DFT results

compound  method  remark  minimum Mo-Mo bond length between adsorbate and surface [Å]  smallest bond length between C of the adsorbate and Mo of the surface [Å]  smallest bond length between Cl of the adsorbate and Mo of the surface [Å]  longest molybdenum-carbon bond length in the adsorbate [Å]  longest C-C bond length in the adsorbate [Å]  longest molybdenum-hydrogen bond length in the adsorbate [Å]
Mo(C2H5)Cp2Cl adsorbed on Mo(110)  rev-vdW-DF2  some starts fell apart, so it may be short-lived  2.52  2.16  2.57  2.57  1.53  2.16